Simulation summary

compound; symmetry; system; lab value; theory; formation energy [eV per atom]
cubic ScB12; -; -; -; r2SCAN; -0.23
Zn0.938Cu0.062O; #186; random alloy; -; r2SCAN; -1.56
C16H34Cu2N8O2PtS4; P-1; -; -; r2SCAN+rVV10; -0.13
Sc2Co12P7; P-6; -; -; r2SCAN; -0.74
Bi2S0.312Se2.688; #62; random alloy; -; r2SCAN+rVV10; -0.43
Zn2SiO4-III; Pnma; -; Zn2SiO4 (R-3): formation enthalpy = -1636.7 kJ/mol (298 K); r2SCAN; -2.25
MnCo0.25Ni0.75Si; Pnma; random alloy; -; r2SCAN; -0.50
MgTe0.622Se0.378; #216; random alloy; -; r2SCAN+rVV10; -1.17
Co5NiS8; #216; -; -; r2SCAN; -0.53
Co2SeS; #3; -; -; r2SCAN+rVV10; -0.27
AlZr4C3; #194; -; -; r2SCAN; -0.89
WLu2O6; #13; -; -; r2SCAN; -3.28
Au3Sr2Si; #25; -; -; r2SCAN; -0.73
α-AgSbS2; C2/c; -; AgSbS2 (phase not stated): formation enthalpy = -103 kJ/mol (298 K, EMF); r2SCAN; -0.26
PbSe2; #140; -; -; r2SCAN+rVV10; -0.42
CuRhBa2; #194; -; -; r2SCAN+rVV10; -0.17